Si(110) with an on-top H monolayer (one per top Si) plus an additional 0.8 HCl per nm², recoil ejection of SiCl from the surface, SiCl group with 3 Si–Si bonds to the solid and its Si at 2.59 Å below the outermost atom, launched as a whole with 10.49 eV along the outward normal, 1.25 nm² surface cell, T = 0 K, single trajectory
functional: r²SCAN molecular dynamics
E_k of SiCl normal to the surface (t = 120.4 fs): 0.31 eV
E_k of SiCl normal to the surface (t = 182 fs): 0.15 eV